* BaFeZnF₆ (P312, No. 149): r²SCAN (remark: doubtful: the run may have ended in a false, metastable or unconverged electronic or spin state; without LO-TO splitting) highest-frequency Γ mode without LO–TO splitting 443 cm-1